{"formula": "Ba3BiO3Cl3", "sg": "Pnma, #62", "xc": "r2SCAN+rVV10 and r2SCAN", "frequency of the most intense IR-active phonon [cm^-1]": 501, "IR intensity of the most intense mode [km/mol]": 747, "summed IR intensity ΣI_IR [km/mol]": 3921, "highest polar longitudinal optical phonon frequency [cm^-1]": 616}
{"formula": "Ca2CrZrO6", "sg": "P2_1/c, #14", "xc": "r2SCAN+U and HSE06", "frequency of the most intense IR-active phonon [cm^-1]": 235, "IR intensity of the most intense mode [km/mol]": 2192, "summed IR intensity ΣI_IR [km/mol]": 15089, "highest polar longitudinal optical phonon frequency [cm^-1]": 784}
{"formula": "SrCu3Zr4O12", "sg": "Im-3, #204", "xc": "r2SCAN and HSE06", "frequency of the most intense IR-active phonon [cm^-1]": 431, "IR intensity of the most intense mode [km/mol]": 7451, "summed IR intensity ΣI_IR [km/mol]": 23315, "highest polar longitudinal optical phonon frequency [cm^-1]": 705}
{"formula": "K2Ba3Cu2Sb2S10", "sg": "C2/m, #12", "xc": "r2SCAN+rVV10 and r2SCAN", "frequency of the most intense IR-active phonon [cm^-1]": 315, "IR intensity of the most intense mode [km/mol]": 658, "summed IR intensity ΣI_IR [km/mol]": 3986, "highest polar longitudinal optical phonon frequency [cm^-1]": 409}
{"formula": "ErSF", "sg": "P4/nmm, #129", "xc": "r²SCAN", "frequency of the most intense IR-active phonon [cm^-1]": 195, "IR intensity of the most intense mode [km/mol]": 519, "summed IR intensity ΣI_IR [km/mol]": 1199, "highest polar longitudinal optical phonon frequency [cm^-1]": 433}
{"formula": "La2Mo2O7", "sg": "I4_1/a, #88", "xc": "r2SCAN+U and HSE06", "frequency of the most intense IR-active phonon [cm^-1]": 368, "IR intensity of the most intense mode [km/mol]": 3454, "summed IR intensity ΣI_IR [km/mol]": 13599, "highest polar longitudinal optical phonon frequency [cm^-1]": 639}
{"formula": "HfSnO4", "sg": "I-4m2, #119", "xc": "r²SCAN", "frequency of the most intense IR-active phonon [cm^-1]": 539, "IR intensity of the most intense mode [km/mol]": 3098, "summed IR intensity ΣI_IR [km/mol]": 5442, "highest polar longitudinal optical phonon frequency [cm^-1]": 763}
{"formula": "LiMnO(PO4)", "sg": "P-1, #2", "xc": "r2SCAN+U and HSE06", "frequency of the most intense IR-active phonon [cm^-1]": 564, "IR intensity of the most intense mode [km/mol]": 2732, "summed IR intensity ΣI_IR [km/mol]": 11023, "highest polar longitudinal optical phonon frequency [cm^-1]": 1177}
{"formula": "MgP6N12H4", "sg": "Cmce", "xc": "r²SCAN", "frequency of the most intense IR-active phonon [cm^-1]": 1061, "IR intensity of the most intense mode [km/mol]": 3398, "summed IR intensity ΣI_IR [km/mol]": 27163, "highest polar longitudinal optical phonon frequency [cm^-1]": 3394}
{"formula": "BaCa3Te4", "sg": "P6_3/mmc, #194", "xc": "r2SCAN+rVV10 and r2SCAN", "frequency of the most intense IR-active phonon [cm^-1]": 157, "IR intensity of the most intense mode [km/mol]": 1175, "summed IR intensity ΣI_IR [km/mol]": 1890, "highest polar longitudinal optical phonon frequency [cm^-1]": 219}
{"formula": "Mg2GaSbN4", "sg": "Pmn2_1, #31", "xc": "r²SCAN", "frequency of the most intense IR-active phonon [cm^-1]": 515, "IR intensity of the most intense mode [km/mol]": 1250, "summed IR intensity ΣI_IR [km/mol]": 6770, "highest polar longitudinal optical phonon frequency [cm^-1]": 762}
{"formula": "SrAu2(SO4)4", "sg": "C2/c, #15", "xc": "r²SCAN", "frequency of the most intense IR-active phonon [cm^-1]": 865, "IR intensity of the most intense mode [km/mol]": 4222, "summed IR intensity ΣI_IR [km/mol]": 14714, "highest polar longitudinal optical phonon frequency [cm^-1]": 1374}
{"formula": "Hg3BeTe4", "sg": "I-42m, #121", "xc": "r2SCAN+rVV10 and r2SCAN", "frequency of the most intense IR-active phonon [cm^-1]": 408, "IR intensity of the most intense mode [km/mol]": 606, "summed IR intensity ΣI_IR [km/mol]": 1618, "highest polar longitudinal optical phonon frequency [cm^-1]": 428}
{"formula": "HfSn(BO3)2", "sg": "R-3", "xc": "r²SCAN", "frequency of the most intense IR-active phonon [cm^-1]": 1214, "IR intensity of the most intense mode [km/mol]": 7190, "summed IR intensity ΣI_IR [km/mol]": 12047, "highest polar longitudinal optical phonon frequency [cm^-1]": 1364}
{"formula": "LaRhTe", "sg": "F-43m, #216", "xc": "r2SCAN+rVV10 and r2SCAN", "frequency of the most intense IR-active phonon [cm^-1]": 156, "IR intensity of the most intense mode [km/mol]": 205, "summed IR intensity ΣI_IR [km/mol]": 397, "highest polar longitudinal optical phonon frequency [cm^-1]": 167}
{"formula": "SrY2O4", "sg": "Fd-3m", "xc": "r²SCAN", "frequency of the most intense IR-active phonon [cm^-1]": 247, "IR intensity of the most intense mode [km/mol]": 2079, "summed IR intensity ΣI_IR [km/mol]": 5290, "highest polar longitudinal optical phonon frequency [cm^-1]": 569}